First-principles data

C<sub>5</sub>H<sub>14</sub>Cl<sub>4</sub>N<sub>3</sub>Sb (space group P-1); r2SCAN+rVV10; electrons per atom (filled shells, N 2p): 3.5; band centre from the valence band top (filled shells, N 2p): -4.92 eV; electrons per atom (filled shells, H 1s): 0.6; band centre from the valence band top (filled shells, H 1s): -5.34 eV; electrons per atom (filled shells, Sb 5s): 1.9; band centre from the valence band top (filled shells, Sb 5s): -7.02 eV
Rb3As2Br9 (space group P-3m1); r2SCAN+rVV10; mean electron mass: 0.35 electron masses
Ba<sub>2</sub>AlTe<sub>3</sub>O<sub>12</sub> (space group R-3m); DFT-r2SCAN; states at Fermi level with spin-orbit coupling: 0.12 per eV per atom
K<sub>2</sub>CaZn<sub>2</sub>Se<sub>4</sub> (space group C2/m); r2SCAN+rVV10; mean electron mass: 0.26 electron masses
Cs<sub>3</sub>SnGe<sub>2</sub>Cl<sub>9</sub> (space group P-3m1); r2SCAN+rVV10 shifted to the HSE06 gap; calculated onset above band gap: 0.03 eV; onset of direct absorption at 10 per μm: 2.28 eV; direct absorption at 589 nm: 8.2 per μm; efficiency of an ideal solar cell 0.5 μm thick by direct absorption: 31.8 %
AlBS<sub>3</sub> (space group Cmc2<sub>1</sub>); r2SCAN+rVV10; gap slope with pressure: -14.4 meV/GPa; calculated gap slope with log volume: 0.54 eV; calculated least direct gap slope with log volume: 0.54 eV; hydrostatic bulk modulus: 37.5 GPa
Zr<sub>6</sub>FeAl<sub>2</sub>H<sub>10</sub> (space group P-62c); DFT-r2SCAN; elastic constant (C11): 208 GPa; elastic constant (C12): 80.8 GPa; elastic constant (C13): 83.9 GPa; elastic constant (C33): 242 GPa; elastic constant (C44): 64.3 GPa
C<sub>14</sub>H<sub>32</sub>Br<sub>6</sub>P<sub>2</sub>Se (space group P-1); r2SCAN+rVV10; electron mass (at 17° from the normal to the ab plane): 1.1 m_e; electron mass (at 2° from b): 5.3 m_e; electron mass (at 23° from a): 24 m_e
AlVO<sub>4</sub> (space group Pnc2); r2SCAN shifted to the HSE06 gap; refractive index at 589 nm (along a): 2.67; refractive index at 589 nm (along b): 2.72; refractive index at 589 nm (along c): 2.33
Co4Pd3 (space group I4/mmm); DFT-r2SCAN; magnetisation: 1.14 T; spin polarisation at Fermi level: -62 %
RbSmCdSe<sub>3</sub> (space group Cmcm); r2SCAN+rVV10 shifted to the HSE06 gap (remark: 4f levels left out); onset of direct absorption at 1 per μm: 3.02 eV; calculated onset above band gap: 0.09 eV; onset of direct absorption at 10 per μm: 3.38 eV; direct absorption at 589 nm: 0.00 per μm; efficiency of an ideal solar cell 0.5 μm thick by direct absorption: 4.4 %
TlAg<sub>2</sub>PO<sub>4</sub> (space group I222); r2SCAN shifted to the HSE06 gap; refractive index at long wavelengths: 2.07; electronic permittivity: 4.27; refractive index at 589 nm: 2.14; birefringence at long wavelengths: 0.113; birefringence at 589 nm: 0.144; Abbe number: 19
AgHf<sub>4</sub>S<sub>8</sub> (space group R-3m); DFT-r2SCAN; nearest neighbours (Hf–S): 2.55 Å; nearest neighbours (Ag–S): 2.77 Å
Pd4Au5Ga (space group C2/m); DFT-r2SCAN; mean Bader basin volume (Pd): 15.5 Å³; mean Bader basin volume (Au): 17.6 Å³; mean Bader basin volume (Ga): 11.8 Å³
Zr<sub>12</sub>ZnAl<sub>3</sub> (space group P4/mmm); DFT-r2SCAN; bulk modulus: 101 GPa
Mg<sub>30</sub>MnCrO<sub>32</sub> (space group P4/mmm); r2SCAN+U; mean electron mass: 31.00 electron masses